Relaxed structures from a DFT study of a free-standing (010) film of 6 cation layers cut from polar orthorhombic (Pca21) HfO2; polar axis c, 1×2 cell, bare

They can include metastable forms, forms that only their symmetry keeps from distorting, and reference structures, such as a clean host or a free molecule. Many lattices were held, and may come from another functional. Learned potentials proposed many of the starting structures, and made any amorphous part.

A film (24 Hf and 48 O atoms), relaxed in r2SCAN+rVV10:
72
Lattice="5.0381 0 0 0 10.4495 0 0 0 29.4" pbc="T T F"
O 1.931 3.866 7.025
O 4.715 6.18 7.166
O 2.561 8.61 7.232
O 1.381 1.071 7.266
Hf 2.741 2.36 7.957
Hf 0.744 4.92 8.165
Hf 3.598 7.35 8.287
Hf 1.548 9.89 8.354
O 4.374 3.523 8.774
O 2.178 6.092 9.025
O 3.122 0.563 9.054
O 0.027 8.549 9.139
O 2.006 3.191 9.678
O 2.545 8.538 9.891
O 0.498 0.54 9.967
O 4.796 5.915 9.959
Hf 3.631 4.338 10.564
Hf 3.972 9.838 10.589
Hf 1.236 7.178 10.851
Hf 1.316 1.885 11.161
O 2.383 5.606 11.497
O 2.653 0.443 11.718
O 0.029 3.457 11.794
O 0.11 8.74 11.915
O 2.617 3.174 12.287
O 2.54 8.231 12.43
O 0.257 6.273 12.619
O 0.272 0.99 12.708
Hf 1.511 4.744 13.204
Hf 1.589 9.826 13.279
Hf 4.026 2.313 13.627
Hf 4.082 7.567 13.588
O 2.816 5.978 14.113
O 2.762 0.79 14.216
O 0.064 3.917 14.506
O 0.088 9.142 14.576
O 2.582 3.537 14.859
O 2.602 8.79 14.97
O 4.962 6.685 15.337
O 4.925 1.49 15.355
Hf 3.679 5.108 15.815
Hf 3.682 10.351 15.899
Hf 1.192 2.775 16.236
Hf 1.13 8.027 16.275
O 2.447 1.225 16.831
O 2.472 6.497 16.773
O 0.14 4.381 17.141
O 0.108 9.599 17.181
O 2.671 3.981 17.42
O 2.607 9.237 17.594
O 0.284 1.9 17.977
O 0.199 7.117 18.017
Hf 1.582 5.543 18.426
Hf 1.544 0.382 18.533
Hf 4.151 3.303 18.849
Hf 3.964 8.388 18.911
O 2.649 1.939 19.517
O 2.404 7.118 19.584
O 0.435 4.556 19.744
O 0.011 9.956 19.697
O 2.921 4.65 19.891
O 2.513 9.836 20.248
O 4.946 2.348 20.701
O 4.683 7.512 20.776
Hf 1.701 3.305 21.078
Hf 3.773 0.804 21.212
Hf 3.076 6.287 21.339
Hf 0.985 8.901 21.371
O 2.439 1.816 22.174
O 2.111 4.81 22.273
O 2.182 7.689 22.33
O 4.916 10.124 22.375
